Calculated properties

| Compound | Symmetry | Case | Functional | Remark | Result |
|---|---|---|---|---|---|
| MoRu3Cu2 | P-6m2 | Au substituting for Ru (next to 3 Cu, 3 Mo and 6 Ru), 16.7% Au | r²SCAN | - | density of states within about 0.4 eV of the Fermi energy 0.929 states/eV per atom |
| cubic Ta4GeC3 | #215 | - | PBEsol | - | density of states within about 0.4 eV of the Fermi energy 0.427 states/eV per atom |
| hexagonal TaNbS2Te2 | #187 | substitutional bromine impurity at the tellurium site (BrTe), 25% Br doping | LDA | doubtful | density of states within about 0.4 eV of the Fermi energy 0.647 states/eV per atom |
| hexagonal SrCuP | #194 | - | revPBE | - | density of states within about 0.4 eV of the Fermi energy 0.140 states/eV per atom |
| Si2CGe | R3m | neutral Ge vacancy, 28-atom cell | r²SCAN | - | density of states within about 0.4 eV of the Fermi energy 0.131 states/eV per atom |
| monoclinic Ti2HfCN2 | #5 | - | r²SCAN+SOC | - | density of states within about 0.4 eV of the Fermi energy 0.345 states/eV per atom |
| HgBa2CuO4 | P4/mmm | Y substituting for Ba, 1 in 8 | PBEsol | - | density of states within about 0.4 eV of the Fermi energy 0.165 states/eV per atom |
| hexagonal WVS2Te2 | #187 | substitutional selenium impurity at the tellurium site (Se_{Te}), site fraction 1/8 | r²SCAN+rVV10 | - | density of states within about 0.4 eV of the Fermi energy 0.291 states/eV per atom; spin polarization ratio near the Fermi energy -46.26 %; cell spin magnetic moment 3.988 μB; maximum local spin moment 0.936 μB |
| Co2Cu2In3Al3 | Pm | - | LAK | - | density of states within about 0.4 eV of the Fermi energy 0.349 states/eV per atom |
| NbPS | Immm | neutral P vacancy, 30-atom cell | PBEsol | doubtful | density of states within about 0.4 eV of the Fermi energy 0.507 states/eV per atom |
| monoclinic YCBr | #12 | - | PBE+D3(BJ) | - | density of states within about 0.4 eV of the Fermi energy 0.264 states/eV per atom |
| TiN | I4/mmm | neutral Ti vacancy, under -4.5% of biaxial strain in the (001) plane, 32-atom cell | PBE | - | density of states within about 0.4 eV of the Fermi energy 0.364 states/eV per atom |